r2SCAN gives Ba7Mg2Au2 [Cmmm] a shortest Mg–Mg distance of 3.04 Å and a nearest-neighbour Ba–Au distance of 3.23 Å.